formula; system; theory; remark; result
atomic Hf adsorbed on Hf/N-terminated HfN(100); -; optB88-vdW//rev-vdW-DF2; "the same calculation in rev-vdW-DF2 missed its lab check; the program warned about an electronic state"; ΔE_form vs. Hf(s) 2.17 eV
surface reaction W(CH3)Cl4* + H* ⟶ WCl4* + CH4* on the W(110) slab; -; harmonic transition-state theory on rev-vdW-DF2; "this method missed its lab check on barriers; the path may rise further; only an estimate, as no saddle converged"; "log10 of the forward rate constant in site⁻¹ s⁻¹ at 200 °C and unit coverages -1.7; log10 of the forward rate constant in site⁻¹ s⁻¹ at 300 °C and unit coverages 1.0; log10 of the forward rate constant in site⁻¹ s⁻¹ at 400 °C and unit coverages 2.8; lg(k_rev/s⁻¹) at 300 °C, site-normalised, unit coverages 0.5"
amorphous Si3N4 surface with 4.3 NH2 nm⁻² and 4.3 NH nm⁻²; "reaction N-[C4H8O]* + HfCp(NMe2)3 → N-Hf(C5H5)(NMe2)2* + [C4H8O]NMe2* (HfCp(NMe2)3 = (cyclopentadienyl)tris(dimethylamido)hafnium) at a full inhibitor layer of butanal (bound by butanal → C4H8O*; 0.9 per nm²), 1.16 nm² cell, gas at 10 Pa"; transition-state theory on rev-vdW-DF2//r2SCAN+rVV10; "not checked against measurements; a structure isn't fully relaxed; from a constrained structure, not a true saddle; its edge-sharing tetrahedra may be unusually reactive; one patch of a glass that a learned potential made; the slab has a lower form; with estimated vibrations"; common logarithm of the forward reaction rate coefficient (per second, from the adsorbed state) at 250 °C -41.2
initially clean AlN(10-10) with 6.5 adsorbed HBr molecules per nm²; 0.93 nm² cell; r2SCAN+rVV10; -; "mean Bader charge before modification of surface Al bonded to 1 Br of the added atoms 2.43 e; final-state mean Bader charge of surface aluminum bonded to 1 added Br 2.47 e; mean Al–N back-bond length before modification, for back bonds that stay intact, surface Al bonded to 1 of the added Br 1.810 Å; ⟨d(Al–N)⟩ of the intact back bonds after modification for surface Al bonded to 1 of the added Br atoms 1.892 Å"